First-principles data

Q: What does HSE06 hybrid DFT give for tetragonal Ta$_5$NbN$_6$ (I4/mmm)?
A: The calculated energy gap is 0.00 eV.

Task: estimate the r2SCAN meta-GGA result for triclinic In$_3$Au$_6$Bi$_2$Sb (P1) (remark: doubtful: the cell and its end members may not have kept one structure).
Answer: E$_{mix}$ (ref. InAu$_2$Sb and InAu$_2$Bi, both Pm) -1.519 meV per atom

When Ar (solid, Fm-3m) at ambient pressure is measured, the density is 1.77 g/cm³ (solid). When Ar (β, hP2, P63/mmc) at ambient pressure is measured, a = 3.76, c = 6.141 Å (below 83.8 K).
Q: What does HSE06+D3 give for hcp Ar (at 2 GPa)?
A: The a-axis lattice constant is 3.521 Å, the length of lattice vector c is 5.752 Å, the density ρ is 2.148 g/cm3, the nearest-neighbor distance averaged over all atoms is 3.521 Å, the minimum first-shell coordination distance d$_{min}$ of Ar is 3.521 Å and the longest Ar bond length in the first coordination shell is 3.522 Å.

Measurements on KBe2BO3F2 (R32) find a thermal conductivity of 2.5 W/(m K) (single crystal).
Q: What does DFT (PBEsol) give for KBe2BO3F2 (R32)?
A: The min. optical phonon freq. at Γ (imag. as negative) is 77.45 cm^-1, the orientation-averaged phonon thermal conductivity at room temperature is 2.945 W/m·K, the basal-plane (⊥ c) lattice thermal conductivity at room temperature is 4.004 W/m·K, the κ$_L$ along the c axis at room temperature is 0.825 W/m·K and the average lattice thermal conductivity of the isotopically pure crystal at room temperature is 2.966 W/m·K.

Task: estimate the DFT (PBEsol) result for rhombohedral YNi$_2$In (R$\bar{3}$m).
Answer: compression modulus 78 GPa

Task: estimate the DFT (PBEsol) result for monoclinic Na$_3$LiZr$_2$Se$_6$ (C2/m).
Answer: calculated energy gap 1.21 eV

Task: estimate the DFT (PBEsol) result for rhombohedral Sr$_2$Al$_3$Sn (R$\bar{3}$m).
Answer: electrical resistivity at 300 K 26.2 μΩ-cm

Q: What does DFT-LDA give for trigonal CsLiTeCl$_6$ (P312)?
A: The electron effective mass is 1.45 m_e.

Task: estimate the PET-OMat-S (machine-learned potential) result for hexagonal RbZnAs (P6$_3$/mmc).
Answer: compression modulus 28 GPa

Task: estimate the r2SCAN meta-GGA result for trigonal La$_3$TeS$_2$ (P$\bar{3}$m1).
Answer: E$_{form}$ -2.23 eV atom⁻¹

Task: estimate the r2SCAN meta-GGA result for cubic FrAlO$_2$ (Fd$\bar{3}$m).
Answer: Debye temperature from elastic wave velocities 362.7 K

Task: estimate the DFT (PBEsol) result for orthorhombic Mg$_2$ZnSi (Amm2).
Answer: E$_{form}$ -0.08 eV atom⁻¹